Computed values

Crystal & Case & Method & Remark & Result \\
\hline
gaseous V(SH)2 & name: bis(sulfanyl)vanadium & binary-encounter-Bethe (BEB) theory on Hartree-Fock orbitals with an ωB97M-V threshold & not checked against measurements; its ionization threshold is unsure & total ionisation cross section σ$_{ion}$ for 10 eV electrons 0.123 Å² \\
gaseous YPhCl2 & name: dichloro(phenyl)yttrium & binary-encounter-Bethe (BEB) theory on G0W0 levels//ωB97X-D3(BJ) & not checked against measurements & total ionisation cross section σ$_{ion}$ for 10 eV electrons 0.169 Å²; total ionisation cross section σ$_{ion}$ for 12 eV electrons 1.34 Å²; total ionisation cross section σ$_{ion}$ for 15 eV electrons 4.90 Å²; total ionisation cross section σ$_{ion}$ for 20 eV electrons 10.7 Å²; total ionisation cross section σ$_{ion}$ for 30 eV electrons 18.4 Å²; total ionisation cross section σ$_{ion}$ for 50 eV electrons 24.3 Å² \\
gaseous GeClI & name: chloroiodogermylene & binary-encounter-Bethe (BEB) theory on G0W0 levels//ωB97X-D3(BJ) & not checked against measurements & total ionisation cross section σ$_{ion}$ for 10 eV electrons 0.0666 Å²; total ionisation cross section σ$_{ion}$ for 12 eV electrons 1.22 Å²; total ionisation cross section σ$_{ion}$ for 15 eV electrons 3.62 Å²; total ionisation cross section σ$_{ion}$ for 20 eV electrons 6.92 Å²; total ionisation cross section σ$_{ion}$ for 30 eV electrons 10.7 Å²; total ionisation cross section σ$_{ion}$ for 50 eV electrons 12.9 Å² \\
gaseous Mo(NtBu)2Me2 & name: bis(tert-butylimido)dimethylmolybdenum & binary-encounter-Bethe (BEB) theory on G0W0 levels//ωB97X-D3(BJ) & not checked against measurements & total ionisation cross section σ$_{ion}$ for 10 eV electrons 0.472 Å²; total ionisation cross section σ$_{ion}$ for 12 eV electrons 1.97 Å²; total ionisation cross section σ$_{ion}$ for 15 eV electrons 6.29 Å²; total ionisation cross section σ$_{ion}$ for 20 eV electrons 15.7 Å²; total ionisation cross section σ$_{ion}$ for 30 eV electrons 28.7 Å²; total ionisation cross section σ$_{ion}$ for 50 eV electrons 38.8 Å² \\
gaseous MgCp(iPr) & name: (cyclopentadienyl)(isopropyl)magnesium & binary-encounter-Bethe (BEB) theory on Hartree-Fock orbitals with an ωB97M-V threshold & not checked against measurements & total ionisation cross section σ$_{ion}$ for 10 eV electrons 0.881 Å²; total ionisation cross section σ$_{ion}$ for 12 eV electrons 2.12 Å²; total ionisation cross section σ$_{ion}$ for 15 eV electrons 4.30 Å²; total ionisation cross section σ$_{ion}$ for 20 eV electrons 9.07 Å²; total ionisation cross section σ$_{ion}$ for 30 eV electrons 15.9 Å²; total ionisation cross section σ$_{ion}$ for 50 eV electrons 21.2 Å² \\
gaseous TiI3 & name: titanium triiodide & binary-encounter-Bethe (BEB) theory on Hartree-Fock orbitals with an ωB97M-V threshold & not checked against measurements; its ionization threshold is unsure & total ionisation cross section σ$_{ion}$ for 10 eV electrons 0.0507 Å² \\
gaseous Rh(C2H4)(CO) & name: carbonyl(ethylene)rhodium & binary-encounter-Bethe (BEB) theory on G0W0 levels//ωB97X-D3(BJ) & not checked against measurements & total ionisation cross section σ$_{ion}$ for 10 eV electrons 0.759 Å²; total ionisation cross section σ$_{ion}$ for 12 eV electrons 1.92 Å²; total ionisation cross section σ$_{ion}$ for 15 eV electrons 3.73 Å²; total ionisation cross section σ$_{ion}$ for 20 eV electrons 7.04 Å²; total ionisation cross section σ$_{ion}$ for 30 eV electrons 11.7 Å²; total ionisation cross section σ$_{ion}$ for 50 eV electrons 15.4 Å² \\
gaseous RuH2(PF3)3 & name: dihydridotris(trifluorophosphine)ruthenium & binary-encounter-Bethe (BEB) theory on G0W0 levels//ωB97X-D3(BJ) & not checked against measurements & total ionisation cross section σ$_{ion}$ for 10 eV electrons 0.0332 Å²; total ionisation cross section σ$_{ion}$ for 12 eV electrons 0.646 Å²; total ionisation cross section σ$_{ion}$ for 15 eV electrons 2.08 Å²; total ionisation cross section σ$_{ion}$ for 20 eV electrons 5.54 Å²; total ionisation cross section σ$_{ion}$ for 30 eV electrons 12.9 Å²; total ionisation cross section σ$_{ion}$ for 50 eV electrons 20.3 Å² \\
gaseous SiPhF3 & name: trifluoro(phenyl)silane & binary-encounter-Bethe (BEB) theory on G0W0 levels//ωB97X-D3(BJ) & not checked against measurements & total ionisation cross section σ$_{ion}$ for 10 eV electrons 0.0366 Å²; total ionisation cross section σ$_{ion}$ for 12 eV electrons 0.611 Å²; total ionisation cross section σ$_{ion}$ for 15 eV electrons 1.91 Å²; total ionisation cross section σ$_{ion}$ for 20 eV electrons 5.21 Å²; total ionisation cross section σ$_{ion}$ for 30 eV electrons 11.1 Å²; total ionisation cross section σ$_{ion}$ for 50 eV electrons 16.6 Å² \\
gaseous WOCl4(PMe3) & name: tetrachlorooxo(trimethylphosphine)tungsten & binary-encounter-Bethe (BEB) theory on G0W0 levels//ωB97X-D3(BJ) & not checked against measurements & total ionisation cross section σ$_{ion}$ for 10 eV electrons 0.0176 Å²; total ionisation cross section σ$_{ion}$ for 12 eV electrons 1.11 Å²; total ionisation cross section σ$_{ion}$ for 15 eV electrons 4.92 Å²; total ionisation cross section σ$_{ion}$ for 20 eV electrons 12.9 Å²; total ionisation cross section σ$_{ion}$ for 30 eV electrons 23.7 Å²; total ionisation cross section σ$_{ion}$ for 50 eV electrons 32.0 Å² \\
gaseous YH(NHMe)2 & name: hydridobis(methylamido)yttrium & binary-encounter-Bethe (BEB) theory on G0W0 levels//ωB97X-D3(BJ) & not checked against measurements & total ionisation cross section σ$_{ion}$ for 10 eV electrons 0.787 Å²; total ionisation cross section σ$_{ion}$ for 12 eV electrons 2.14 Å²; total ionisation cross section σ$_{ion}$ for 15 eV electrons 4.34 Å²; total ionisation cross section σ$_{ion}$ for 20 eV electrons 8.23 Å²; total ionisation cross section σ$_{ion}$ for 30 eV electrons 13.2 Å²; total ionisation cross section σ$_{ion}$ for 50 eV electrons 17.0 Å² \\
gaseous SiF2(OEt) & name: ethoxodifluorosilicon & binary-encounter-Bethe (BEB) theory on G0W0 levels//ωB97X-D3(BJ) & not checked against measurements & total ionisation cross section σ$_{ion}$ for 10 eV electrons 0.0278 Å²; total ionisation cross section σ$_{ion}$ for 12 eV electrons 0.169 Å²; total ionisation cross section σ$_{ion}$ for 15 eV electrons 0.789 Å²; total ionisation cross section σ$_{ion}$ for 20 eV electrons 2.88 Å²; total ionisation cross section σ$_{ion}$ for 30 eV electrons 6.72 Å²; total ionisation cross section σ$_{ion}$ for 50 eV electrons 10.4 Å² \\
gaseous Ru(C2Me2)(CO)3 & name: (2-butyne)tricarbonylruthenium & binary-encounter-Bethe (BEB) theory on G0W0 levels//ωB97X-D3(BJ) & not checked against measurements & total ionisation cross section σ$_{ion}$ for 10 eV electrons 0.559 Å²; total ionisation cross section σ$_{ion}$ for 12 eV electrons 1.81 Å²; total ionisation cross section σ$_{ion}$ for 15 eV electrons 3.77 Å²; total ionisation cross section σ$_{ion}$ for 20 eV electrons 8.96 Å²; total ionisation cross section σ$_{ion}$ for 30 eV electrons 16.9 Å²; total ionisation cross section σ$_{ion}$ for 50 eV electrons 23.6 Å² \\
gaseous InMe2(OtBu) & name: (tert-butoxo)dimethylindium & binary-encounter-Bethe (BEB) theory on Hartree-Fock orbitals with an ωB97M-V threshold & not checked against measurements & total ionisation cross section σ$_{ion}$ for 10 eV electrons 0.139 Å² \\
gaseous P(NHMe)3 & name: tris(methylamino)phosphine & binary-encounter-Bethe (BEB) theory on G0W0 levels//ωB97X-D3(BJ) & not checked against measurements & total ionisation cross section σ$_{ion}$ for 10 eV electrons 0.591 Å²; total ionisation cross section σ$_{ion}$ for 12 eV electrons 1.66 Å²; total ionisation cross section σ$_{ion}$ for 15 eV electrons 3.67 Å²; total ionisation cross section σ$_{ion}$ for 20 eV electrons 8.20 Å²; total ionisation cross section σ$_{ion}$ for 30 eV electrons 14.7 Å²; total ionisation cross section σ$_{ion}$ for 50 eV electrons 20.1 Å² \\
gaseous [LiI]2 & name: lithium iodide dimer & binary-encounter-Bethe (BEB) theory on G0W0 levels//ωB97X-D3(BJ) & not checked against measurements & total ionisation cross section σ$_{ion}$ for 10 eV electrons 0.344 Å²; total ionisation cross section σ$_{ion}$ for 12 eV electrons 2.83 Å²; total ionisation cross section σ$_{ion}$ for 15 eV electrons 6.26 Å²; total ionisation cross section σ$_{ion}$ for 20 eV electrons 10.1 Å²; total ionisation cross section σ$_{ion}$ for 30 eV electrons 14.1 Å²; total ionisation cross section σ$_{ion}$ for 50 eV electrons 15.5 Å² \\
gaseous LaH2(OH) & name: dihydrido(hydroxo)lanthanum & binary-encounter-Bethe (BEB) theory on G0W0 levels//ωB97X-D3(BJ) & not checked against measurements & total ionisation cross section σ$_{ion}$ for 10 eV electrons 0.670 Å²; total ionisation cross section σ$_{ion}$ for 12 eV electrons 1.83 Å²; total ionisation cross section σ$_{ion}$ for 15 eV electrons 3.54 Å²; total ionisation cross section σ$_{ion}$ for 20 eV electrons 5.65 Å²; total ionisation cross section σ$_{ion}$ for 30 eV electrons 7.92 Å²; total ionisation cross section σ$_{ion}$ for 50 eV electrons 9.59 Å² \\
gaseous RuCpH(CO)2 & name: dicarbonyl(cyclopentadienyl)hydridoruthenium & binary-encounter-Bethe (BEB) theory on G0W0 levels//ωB97X-D3(BJ) & not checked against measurements & total ionisation cross section σ$_{ion}$ for 10 eV electrons 0.470 Å²; total ionisation cross section σ$_{ion}$ for 12 eV electrons 1.70 Å²; total ionisation cross section σ$_{ion}$ for 15 eV electrons 3.88 Å²; total ionisation cross section σ$_{ion}$ for 20 eV electrons 8.76 Å²; total ionisation cross section σ$_{ion}$ for 30 eV electrons 16.1 Å²; total ionisation cross section σ$_{ion}$ for 50 eV electrons 22.4 Å² \\
gaseous ScPhCl2 & name: dichloro(phenyl)scandium & binary-encounter-Bethe (BEB) theory on Hartree-Fock orbitals with an ωB97M-V threshold & not checked against measurements & total ionisation cross section σ$_{ion}$ for 10 eV electrons 0.0780 Å²; total ionisation cross section σ$_{ion}$ for 12 eV electrons 0.782 Å²; total ionisation cross section σ$_{ion}$ for 15 eV electrons 3.25 Å²; total ionisation cross section σ$_{ion}$ for 20 eV electrons 8.04 Å²; total ionisation cross section σ$_{ion}$ for 30 eV electrons 14.7 Å²; total ionisation cross section σ$_{ion}$ for 50 eV electrons 20.1 Å² \\
gaseous SiEtF2 & name: ethyldifluorosilicon & binary-encounter-Bethe (BEB) theory on G0W0 levels//ωB97X-D3(BJ) & not checked against measurements & total ionisation cross section σ$_{ion}$ for 10 eV electrons 0.0838 Å²; total ionisation cross section σ$_{ion}$ for 12 eV electrons 0.260 Å²; total ionisation cross section σ$_{ion}$ for 15 eV electrons 0.863 Å²; total ionisation cross section σ$_{ion}$ for 20 eV electrons 2.90 Å²; total ionisation cross section σ$_{ion}$ for 30 eV electrons 6.41 Å²; total ionisation cross section σ$_{ion}$ for 50 eV electrons 9.59 Å² \\
gaseous AlMe2(OtBu) & name: (tert-butoxo)dimethylaluminium & binary-encounter-Bethe (BEB) theory on G0W0 levels//ωB97X-D3(BJ) & not checked against measurements & total ionisation cross section σ$_{ion}$ for 10 eV electrons 0.0187 Å²; total ionisation cross section σ$_{ion}$ for 12 eV electrons 0.565 Å²; total ionisation cross section σ$_{ion}$ for 15 eV electrons 2.77 Å²; total ionisation cross section σ$_{ion}$ for 20 eV electrons 8.14 Å²; total ionisation cross section σ$_{ion}$ for 30 eV electrons 15.7 Å²; total ionisation cross section σ$_{ion}$ for 50 eV electrons 21.8 Å² \\
gaseous MoCl4(NCMe) & name: (acetonitrile)tetrachloromolybdenum & binary-encounter-Bethe (BEB) theory on G0W0 levels//ωB97X-D3(BJ) & not checked against measurements & total ionisation cross section σ$_{ion}$ for 10 eV electrons 0.226 Å²; total ionisation cross section σ$_{ion}$ for 12 eV electrons 1.07 Å²; total ionisation cross section σ$_{ion}$ for 15 eV electrons 4.60 Å²; total ionisation cross section σ$_{ion}$ for 20 eV electrons 10.7 Å²; total ionisation cross section σ$_{ion}$ for 30 eV electrons 18.8 Å²; total ionisation cross section σ$_{ion}$ for 50 eV electrons 25.0 Å² \\
gaseous Ga(NH2)(NHtBu)2 & name: amidobis(tert-butylamido)gallium & binary-encounter-Bethe (BEB) theory on G0W0 levels//ωB97X-D3(BJ) & not checked against measurements & total ionisation cross section σ$_{ion}$ for 10 eV electrons 0.511 Å²; total ionisation cross section σ$_{ion}$ for 12 eV electrons 1.51 Å²; total ionisation cross section σ$_{ion}$ for 15 eV electrons 4.91 Å²; total ionisation cross section σ$_{ion}$ for 20 eV electrons 12.6 Å²; total ionisation cross section σ$_{ion}$ for 30 eV electrons 23.6 Å²; total ionisation cross section σ$_{ion}$ for 50 eV electrons 32.6 Å² \\